Calculated properties

HSE06 on r2SCAN+rVV10 geometries predicts that 2H-WS2:V (P63/mmc, 12.5% W-site substitution, [V] = 2.3×10²¹ cm⁻³) (bulk layered crystal, periodic array of neutral dopants, at the undoped r2SCAN+rVV10 lattice, no spin-orbit coupling) (remark: not checked against measurements) has a mean energy of the minority-spin V d level in the conduction band (above the valence band edge) of 2.67 eV, a bottom of the minority-spin V d level in the conduction band (above the valence band edge) of 2.09 eV, a top of the minority-spin V d level in the conduction band (above the valence band edge) of 3.00 eV, a minority-spin V d-level occupancy in the CB of 0.0 % and a share on V of the minority-spin V d level in the conduction band of 36 %.